DFT results

SrTa4O8 [R3m]
functional: r2SCAN
volume: 14.6 Å³ per atom

AlHg2CuTe4 [#31]
functional: r2SCAN+rVV10
volume: 30.6 Å³ per atom